{"formula": "TS for the homogeneous vapor-phase exchange of ligands that converts BBr2CH2CH3 and Zn(C2H5)2 into BBr(CH2CH3)2 and Zn(C2H5)Br", "case": "singlet reaction channel", "xc": "ωB97X-D3(BJ)", "interatomic distance R(Zn-Br) of the incipient bond [Å]": 2.88, "Mayer bond order of the incipient Zn···Br bond": 0.15}